Simulation summary

We ran r2SCAN+rVV10 with HSE06 band edges on Se on P's site in fibrous red P [P-1] (site 2i at 0.29 0.37 0.33, in the growth that favours it most) and found that its energy of defect formation with the Fermi level at the gap centre is 0.81 eV.